Computed values

ε-FeSi (P2₁3, #198), -1% (111) biaxial strain by LDA => cell volume per atom 10.4 Å³/atom